DFT results

HSE06 run on Ca2Ge7O16 (P-4b2, #117) finished: theoretical least direct gap = 5.09 eV, theoretical band gap with spin-orbit coupling = 5.06 eV; vs observed: optical gap 5.5 eV (powder, diffuse reflectance)
r²SCAN+U+rVV10 run on Ni2GeRe2TeO14 (P-31c, #163) finished: density = 6.04 g/cm³, energy above competing phases = 18 meV/atom
r²SCAN+D4 run on Bi8Se (P-3m1) finished: formation energy = 0.01 eV/atom
r2SCAN run on Zn2P2S6 (P-1), (011) surface finished: surface energy = 0.13 J/m2